Computed values

According to DFT (PBEsol), polar orthorhombic (Pca21) HfO2 with Ti on 12.5% of the cation sites ((001) film at 0% biaxial strain, one quasi-random Hf28Ti4O64 cell, uniform polarization reversal through the tetragonal structure) (remark: not checked against measurements) has an activation barrier for ferroelectric switching of 55.0 meV per formula unit, a total energy change on polarization reversal with the dopant configuration frozen of 2.2 meV per formula unit and a c-axis spontaneous polarization, half the polarization change on switching of 55.0 μC/cm².
At the r2SCAN meta-GGA level, the gallium self-interstitial in 3C-GaP (μ$_{tot}$(q = +1) = 0 μB, μ$_{tot}$(q = 0) = 1 μB) (remark: one charge is never the lowest (negative U); one vibration describes it poorly; from an extrapolated curve; such values missed their lab check) shows a Huang-Rhys parameter for charge state 0, from the relaxed geometry of charge state +1 of 51.
According to r2SCAN on HSE06 geometries, a substitutional osmium impurity at the titanium site in tetragonal SrTiO$_{3}$ (space group I4/mcm, #140) (charge 0, spin 1, about C1 symmetry, nucleus: O with 1 Ti at 1.89 Å, 1 Os at 2.00 Å and 3 Sr at 2.74 to 2.80 Å, 2.0 Å from the atom with the most spin) (remark: some of the distortion may be the host's own) has an oxygen-17 quadrupole coupling constant (QCC) of -3.44 MHz and a spin density integrated over the atom's Voronoi cell of 0.048 electrons.
According to rev-vdW-DF2, Mo(C$_{6}$H$_{6}$)$_{2}$_ad on the Si termination of tetragonal MoSi$_{2}$(112) already bearing H adatoms at an areal density of 4.8 nm⁻² (surface cell area 1.65 nm²) has a net QTAIM charge on the adsorbate of 0.37 e, a change in work function due to adsorption of -1.28 eV and a highest harmonic wavenumber of the adsorbate of 3096 1/cm.
According to r2SCAN+rVV10//rev-vdW-DF2, SiH$_{2}$F/CoSi$_{2}$(110) with mixed Co/Si termination (remark: the same calculation in rev-vdW-DF2 missed its lab check) has an E$_{form}$ (ref. HF(g), SiH$_{4}$(g), H$_{2}$(g)) of -2.43 eV.
At the HSE06 on r2SCAN+rVV10 geometries level, a free-standing (100) film of 6 cation layers cut from antipolar orthorhombic (Pbca) Hf0.5Zr0.5O2 (indexed on a 10.0 × 5.2 × 5.1 Å cell, Hf and Zr in alternate planes, with 2 HF taken up on each face per 27 Å² cell) (remark: not checked against measurements; the bare film is only metastable) shows a mean HF uptake energy per molecule, relative to the adsorbate-free film (negative if downhill) of -2.202 eV.
At the HSE06 hybrid DFT level, the tin–hydrogen complex (Sn$_{Ga}$–H$_{i}$) in wurtzite GaN (charge +1, spin 1/2, about Cs symmetry, nucleus: N with 3 Ga at 1.95 to 1.96 Å and 1 Sn at 2.07 Å, 2.07 Å from the atom with the most spin, mean of 2 alike) (remark: this charge is never the stable one) shows a ¹⁴N Fermi contact hyperfine constant of 27.5 MHz, a ¹⁴N anisotropic hyperfine constant b (A∥ = a + 2b) of 5.08 MHz, an e²Qq/h (¹⁴N) of 0.63 MHz, an EFG asymmetry parameter η of 0.18, a spin density integrated over the atom's Voronoi cell of 0.099 electrons and a s-projected spin magnetization within the atom's PAW sphere of 0.010 electrons.
At the HISS level, a-HfO$_{2}$/a-Al$_{2}$O$_{3}$ interface with a nearby oxygen vacancy (0.1 Å into the amorphous Al2O3 from interface 1, total charge +2, reaction: H in the O vacancy + H on a nearby anion → the vacancy + H2) (remark: one path at one site in one model; the vacancy has moved by the end; not checked against measurements) shows a reverse activation energy of 1.43 eV and a reaction energy (negative = exothermic) of -0.91 eV.
According to HSE06 hybrid DFT, Cl on C's site next to Ti on Si's site in 4H-SiC (space group P63mc) (in its lowest form at each charge) (remark: the spin is unsure; not checked against measurements) has a lowest principal value of the defect elastic dipole, q = +1, Fermi energy at the valence-band maximum (expansion positive) of 10.2 eV, an elastic dipole tensor, middle principal component, q = +1, E$_{F}$ at VBM, positive if the defect expands the lattice of 29.2 eV and a maximum principal elastic dipole, charge +1, E$_{F}$ − E$_{VBM}$ = 0 (positive for expansion) of 32.9 eV.
At the r2SCAN meta-GGA level, an O atom (of a hydroxyl; neighbours Ga at 1.88 Å (which has 4 O), Ga at 1.90 Å (4 O); H at 1.003 Å; 1.0 Å from the defect) at interstitial H (charge +1; as a hydroxyl; nearest metals Ga at 2.4 Å, Ga at 2.5 Å, Zn at 2.8 Å, Zn at 2.8 Å and Ga at 3.0 Å) in amorphous Ga-Zn oxide (Ga:Zn = 1:1) (remark: not checked against measurements; a learned potential made the glass; without the cell's charged background, about 0.2 eV higher per unit of positive charge; with the core hole its sign may differ) shows an O 1s binding energy shift in the initial-state approximation, relative to the O mean in the pristine film of 1.42 eV and an initial-state O 1s core-level binding energy shift relative to the same atom in the defect-free structure of 2.26 eV.
According to r2SCAN on r2SCAN+rVV10 geometries, reacted acetylacetone (enol) (split into C5H7O2 (on In) and H (on O)) on surface-fluorinated bixbyite In$_{2}$O$_{3}$(111) (3.4 F_br/nm²) (0.56 nm⁻² coverage) (remark: other products may be lower) has a vacuum-level shift upon adsorption (vs. the adsorbate-free surface) of -0.59 eV.
At the HSE06 hybrid DFT level, the arsenic–vacancy complex (As$_{Ga}$–v$_{Ga}$) in zincblende GaAs (Q = -2, S = 1/2, point group ~Cs) shows a total arsenic spin population of 0.83 electrons and a total gallium spin population of 0.17 electrons.
According to r2SCAN+rVV10, rearranged OH-terminated amorphous InGaZnO$_{4}$ after adsorption of 5.2 HCl/nm² (1.16 nm² surface cell) (remark: a rebuilt layer, which a real surface needn't reach; from a provisional projection; one patch of a glass that a learned potential made) has an avg. ICOHP(Zn–O) before modification (intact back bonds, lifted surface Zn bound to 1 added Cl) of -2.15 eV and a mean ICOHP per surviving Zn–O back bond on the modified surface (lifted surface Zn bonded to 1 of the added Cl atoms) of -2.37 eV.
According to transition-state theory on r2SCAN+rVV10, a single Mn adatom on graphene under 1.5% of biaxial tension (remark: this method missed its lab check on barriers) has a hopping rate per path in the easiest direction at 25 °C of 2.6e+10 s⁻¹ and a hopping rate per path in the easiest direction at 100 °C of 7e+10 s⁻¹.
According to RPBE on r2SCAN geometries, amorphous Zr$_{41}$Si$_{11}$N$_{48}$ with one added Nb atom (relaxation started from the biggest holes in the network, averaged over sites) (remark: not checked against measurements; a learned potential made the glass; an estimate, as the glass settled further at some sites; the glass settled further at some sites) has a solution energy relative to bulk Nb of 0.50 eV.
At the DFT-LDA level, NaCl-type MgO with 4 Sc on Mg sites and 2 vacant Mg sites in 16 formula units (zero-stress geometry in C2/m, lowest-energy atomic arrangement found, axes chosen so that a$_{pc}$ ≤ b$_{pc}$ ≤ c$_{pc}$) (remark: the same calculation in r2SCAN+rVV10 missed its lab check) shows a soft-mode wavenumber along a of 364 1/cm, a soft phonon frequency for polarization along b of 364 1/cm, a soft-mode frequency along the c axis of 216 1/cm, a soft-mode dielectric strength normalised to the sum over all polar phonons (E ∥ a) of 0.16, a relative weight of the soft mode in the phonon part of the permittivity (E ∥ b) of 0.16 and a soft-mode fraction of the ionic dielectric constant along c of 0.17.
At the HSE06 hybrid DFT level, an O vacancy near the interface of SiO2 on Si0.75Ge0.25(110) strained to Si (3.5 Å into the amorphous SiO2 from interface 1, at a site bonded to 2 Si) (remark: one site in one model) shows an integrated spin density in charge state 0 of 0.00 Bohr magnetons and a minimum silicon–silicon separation across the vacancy in the 0 charge state of 2.43 angstrom.
At the ωB97M-V/SMD//B3LYP-D4 level, the first transition state in the aqueous cleavage of the Si-N bond of Si(NHSiH3)(OH)2-NHSiH3 (a cluster model of silicon nitride) by HO2⁻ (keeping its O-O bond) (3 further explicit waters, etchant at 1 mol/L, associative path; at this point: Si-O forms) shows a Wiberg bond index (WBI) for the Si-N bond to the departing group of 0.74, an intrinsic atomic orbital (IAO) charge on the Si center of 1.79 e, an IAO partial charge of the leaving nitrogen atom of -1.18 e and a forming-bond Si–O Wiberg index of 0.23.
According to HSE06 (relaxed in HSE06) + transition-state theory with r2SCAN prefactors, H interstitial in 4:1:1 (In:Sn:Zn) amorphous In-Sn-Zn oxide (sample #2, 150 atoms) (remark: a learned potential made the glass; the activation energy is too high, to judge by measurements on In-Ga-Zn oxides) has an Arrhenius E$_{a}$ of defect diffusivity D, charge +1, 100–400 °C of 1.14 eV and a log10 of the diffusion pre-exponential factor D$_{0}$ in cm²/s, charge state +1, 100 to 400 °C of -1.4.
According to PBEsol ΔSCF on r2SCAN+rVV10 geometries, a C atom (bonded to 3 H and C) of intact adsorbed acetic acid on clean β-Ga$_{2}$O$_{3}$(010) slab (0.73 nm⁻² coverage) (remark: not checked against measurements; the surface is metastable, as it has a lower form; at best metastable, as a reacted form is lower; a bond of the surface opens) has a C 1s core-level shift (CLS) from the line of C with bonds to 3 H and to C in gas-phase AcOH of -1.34 eV.
At the LAK on r2SCAN geometries level, an In atom (bonded to 5 O and 1 H; to 5 O without the defect; 2.01 Å from the defect) at interstitial H (charge -1; as H on metal; nearest metals Zn at 1.6 Å, Zn at 1.9 Å, In at 2.0 Å, Zn at 2.2 Å and In at 3.4 Å) in amorphous In-Ga-Zn oxide (In:Ga:Zn = 5:1:6) (remark: such values missed their lab check, which had only other elements; a learned potential made the glass; usually not the lowest form at this charge) shows a ¹¹⁵In C_Q of 172 MHz.
At the RPBE//r2SCAN+rVV10 level, the reaction O-AlMeCl* + N2O → O-AlCl(OMe)* + N2 (oxidant's insertion; following O-H* + AlMe2Cl → O-AlMeCl* + CH4; the grafted Al is bonded to one O and two OH of the surface) on hydroxylated α-Al$_{2}$O$_{3}$(0001) slab carrying 15.3 bridging OH groups per square nanometre (1.37 nm² supercell) (remark: not checked against measurements) shows a transition-state energy above the adsorbed reactants of 1.81 eV, an energy of the transition state with respect to the infinitely separated reactants of 1.89 eV, a reverse barrier from the adsorbed products of 4.93 eV and an overall ΔE‡ including the desorption step (greatest rise from any state to any that follows it) of 1.89 eV.
At the detailed balance with unit sticking on r2SCAN+rVV10//rev-vdW-DF2 level, adsorbed HF on θ-CuAl$_{2}$(101) with mixed Al/Cu termination (remark: the same calculation in rev-vdW-DF2 missed its lab check on binding energies) shows a lg(k$_{des}$/s⁻¹) at T = 200 °C of 11.5, a lg(k$_{des}$/s⁻¹) at T = 300 °C of 11.9 and a lg(k$_{des}$/s⁻¹) at T = 400 °C of 12.1.
At the rev-vdW-DF2//r2SCAN+rVV10 level, the reaction O-H* + SiMe3(NHSiMe3) → O-SiMe3* + SiMe3(NH2) (first ligand exchange) on monoclinic HfO$_{2}$($\bar{1}$11) with hydroxyl coverages of 2.3 OH/nm² (terminal) and 2.3 OH/nm² (bridging) (1.31 nm² surface cell) (remark: r2SCAN+rVV10 missed its lab check on barriers; a higher saddle may lie on the way; a more strongly bound state lies off this path; other bonds change too; the barrier may be largely the molecule's release from another site) shows a transition-state energy relative to the adsorbed state of 0.67 eV.